Task: estimate the transition-state theory on rev-vdW-DF2//r2SCAN+rVV10 result for the reaction Hf(NMe2)4 → C8H23HfN4* + H* (by C-H scission; Hf(NMe2)4 = tetrakis(dimethylamido)hafnium) at a full inhibitor layer of butylsilane (bound by SiH3(nBu) → SiC4H11* + ½ H2; 4.7 per nm²) on W(110) (clean surface) (surface cell area 1.48 nm², p = 10 Pa) (remark: not checked against measurements; with estimated vibrations).
Answer: Arrhenius activation energy of the reaction from the adsorbed state (250 °C) 2.67 eV, log10 of the rate constant of the reaction from the adsorbed state in s⁻¹ (250 °C) -17.2 and log10 of the reaction probability per collision (250 °C) -32.2

Q: What does transition-state theory on HSE06-D3(BJ)//r2SCAN+rVV10 give for the reaction MoOCl4 → MoOCl3* + Cl* on a-HfO2 with an OH site density of 6.7 sites/nm² (surface cell area 1.19 nm², p = 10 Pa) (remark: r2SCAN+rVV10 missed its lab check on sticking probabilities; a lower path may exist; a proton moves first, over the path's highest saddle; includes a rearrangement of the surface; one patch of a glass that a learned potential made; other bonds change too)?
A: The Arrhenius activation energy of the reaction from the adsorbed state (250 °C) is 0.23 eV and the log10 of the rate constant of the reaction from the adsorbed state in s⁻¹ (250 °C) is 9.8.

Task: estimate the transition-state theory on optB88-vdW//r2SCAN+rVV10 result for the reaction Ru(EtCp)2 → C14H17Ru* + H* (by C-H scission; Ru(EtCp)2 = bis(ethylcyclopentadienyl)ruthenium) at a full inhibitor layer of 1-hexene (bound by BuCHCH2 → C6H11* + ½ H2; 4.4 per nm²) on Ru(0001) (clean surface) (surface cell area 1.57 nm², p = 10 Pa) (remark: not checked against measurements; with estimated vibrations).
Answer: Arrhenius activation energy of the reaction from the adsorbed state (250 °C) 1.93 eV, log10 of the rate constant of the reaction from the adsorbed state in s⁻¹ (250 °C) -5.7, log10 of the reverse rate constant in s⁻¹ (250 °C) 8.0 and log10 of the reaction probability per collision (250 °C) -16.0

Q: What does transition-state theory on rev-vdW-DF2//r2SCAN+rVV10 give for the reaction Ru(tmm)(CO)3 → Ru(tmm)(CO)2* + CO* (Ru(tmm)(CO)3 = tricarbonyl(trimethylenemethane)ruthenium) at a full inhibitor layer of acetone (bound by acetone → C3H5O* + ½ H2; 3.4 per nm²) on clean (100)-oriented TiN surface (surface cell area 1.78 nm², p = 10 Pa) (remark: not checked against measurements; from a constrained structure, not a true saddle; its electronic state is in doubt; with estimated vibrations)?
A: The Arrhenius activation energy of the reaction from the adsorbed state (250 °C) is 1.54 eV, the log10 of the rate constant of the reaction from the adsorbed state in s⁻¹ (250 °C) is -1.8 and the log10 of the forward rate per site in s⁻¹, ignoring the reverse reaction (250 °C) is -12.9.

Q: What does transition-state theory on r2SCAN+rVV10 give for the reaction MoCl5 → MoCl4* + Cl* at a full inhibitor layer of aniline (bound by aniline → C6H6N* + ½ H2; 3.7 per nm²), less one molecule per cell, on Cu(110) (clean surface) (surface cell area 1.08 nm², p = 10 Pa) (remark: not checked against measurements; other bonds change too; the inhibitors move aside, over an unknown barrier; with estimated vibrations)?
A: The Arrhenius activation energy of the reaction from the adsorbed state (400 °C) is 0.23 eV, the log10 of the prefactor of the reaction from the adsorbed state in s⁻¹ (400 °C) is 13.2, the log10 of the rate constant of the reaction from the adsorbed state in s⁻¹ (400 °C) is 11.5, the log10 of the reverse rate constant in s⁻¹ (400 °C) is 10.6 and the log10 of the forward rate per site in s⁻¹, ignoring the reverse reaction (400 °C) is 4.1.

Q: What does transition-state theory on optB88-vdW//r2SCAN+rVV10 give for the reaction O-H* + MoCl5 → O-MoCl4* + HCl at a full inhibitor layer of (dimethylamino)dimethyl(3,3,3-trifluoropropyl)silane (bound by SiMe2(C2H4CF3)(NMe2) + H* → SiC5H10F3* + C2H7N; 2.1 per nm²) on a-SiO2 with an OH site density of 4.1 sites/nm² (surface cell area 1.45 nm², p = 10 Pa) (remark: not checked against measurements; an unconfirmed saddle; one patch of a glass that a learned potential made; the slab has a lower form; with estimated vibrations)?
A: The Arrhenius activation energy of the reaction from the adsorbed state (400 °C) is 1.11 eV, the log10 of the rate constant of the reaction from the adsorbed state in s⁻¹ (400 °C) is 3.9, the log10 of the reverse rate constant in s⁻¹ (400 °C) is 11.1 and the log10 of the reaction probability per collision (400 °C) is -7.7.